1. monoclinic YLaNCl$_{3}$ in P2$_{1}$/m: hybrid DFT (HSE06) theoretical smallest valence-to-conduction band separation at the same k-point 3.61 eV, crystallographic density D$_{x}$ 3.93 g/cm3, energy relative to competing phases 53 meV per atom